Q: What does r²SCAN+D3(BJ) give for a (110)-oriented surface of Zr-Nb-In compound Zr2NbIn in P4/mmm (film thickness 5.0 Å)?
A: The workfunction is 4.16 eV.

Q: What does DFT-PBEsol give for a (110)-oriented surface of Mn-Ru-Al compound MnRu5Al4 in P4/mmm (film thickness 4.2 Å)?
A: The workfunction is 4.73 eV.

Q: What does DFT-PBEsol give for Ti3SiO (110) in Cmcm (film thickness 11.9 Å)?
A: The workfunction is 3.67 eV.

Task: estimate the DFT-PBEsol result for a slab model of the (110) surface of Zr-Fe-Cu compound Zr3Fe2Cu (~9 Å thick).
Answer: workfunction 4.03 eV

Q: What does AM05 give for a (110)-oriented surface of Mg-Zr-Zn compound MgZrZn2 in Fm-3m (film thickness 11.5 Å)?
A: The workfunction is 3.62 eV.

Task: estimate the r²SCAN+SOC result for Sc3Se2S (001) in Immm (film thickness 22.8 Å).
Answer: workfunction 3.08 eV

Task: estimate the DFT-PBEsol result for Br at the Se position in a sheet of PtSSe (substituted fraction x = 1/12) (remark: doubtful).
Answer: workfunction 4.95 eV

Task: estimate the optB86b-vdW result for the (101) surface of Ir3Ga2Al in P4/mmm (8.6 Å film).
Answer: workfunction 4.51 eV

Q: What does DFT-r2SCAN give for a slab model of the (100) surface of In-Sn-Bi compound InSnBi (ca. 9 Å thick, outermost indium exchanged for thallium)?
A: The workfunction is 3.97 eV.

Q: What does DFT-PBEsol give for a (100) film of PdAu (about 9 Å thick ({0001} on the underlying hexagonal axes))?
A: The workfunction is 5.41 eV.

Q: What does optB88-vdW give for a (110)-oriented surface of lanthanum rhodium selenide La3RhSe2 in I4/mmm (film thickness 12.1 Å)?
A: The workfunction is 2.94 eV.

Task: estimate the DFT-r2SCAN result for P at the Se position (next to 3 Sn) in a sheet of Sn3TeSe8 (substituted fraction x = 1/24).
Answer: workfunction 5.87 eV